DFT results

Na2MgC4 (P-4m2) by DFT (r2SCAN) → formation enthalpy 0.2 eV atom⁻¹